- ZrTe [P-6m2], Sc substituting for Zr, 1 in 18: rev-vdW-DF2 electronic DOS in a window of about ±0.4 eV centered on the Fermi energy 0.379 states/eV per atom